Calculated properties

According to r2SCAN, Sc at the Σ5 symmetric tilt grain boundary on the (210) plane with [001] tilt axis in fcc Cu (segregation site: most open Cu, boundary area per solute atom = 0.86 nm²) (remark: this method missed its lab check) has a segregation energy relative to a substitutional site in bulk Cu (negative = favorable segregation) of -0.82 eV.